DFT results

* NbW3S2Se6 [Pm]: PBE+D3(BJ) atomic volume 19.4 A^3/atom
* GeHf$_{3}$C$_{3}$Sn [#156], at 6 GPa: PBEsol atomic volume 16.8 A^3/atom
* monoclinic GaAlO3 [C2/m], +1.6% uniaxial strain along [100], other dimensions held: PBEsol m$_{h}$* (harmonic average over directions) 4.527 mₑ, energy difference ΔE with respect to the unstrained lattice 1.912 meV atom⁻¹, applied uniaxial stress (σ > 0 for tension) 3.741 GPa
* Al$_{3}$Ag$_{2}$Co$_{2}$ [#8], +2% uniaxial strain along [001], other dimensions held: PET-OMat-S (machine-learned potential) energy difference ΔE with respect to the unstrained lattice 2.610 meV atom⁻¹, applied uniaxial stress (σ > 0 for tension) 2.814 GPa
* ordered Si$_{2.5}$Ge$_{0.5}$N$_{4}$ [#6], +3% biaxial strain in the (001) plane: PBE0@PBE calculated band gap 5.61 eV
* Li$_{2}$NF [#187], at 10 GPa: PBEsol length of lattice vector a 2.900 Å, unit-cell parameter c 8.536 Å, D$_{calc}$ 2.505 g/cm3, average nearest-neighbor distance 1.796 Å, shortest F–neighbor distance in the first coordination shell 1.989 Å, maximum first-shell bond length around fluorine 2.061 Å
* polar orthorhombic zirconium(IV) oxide: r2SCAN (remark: doubtful) CBM effective mass 1.91 mₑ
* GeSSe, two-dimensional structure, on the lattice of HfSSe: LDA (remark: doubtful) VBM depth below vacuum 6.40 eV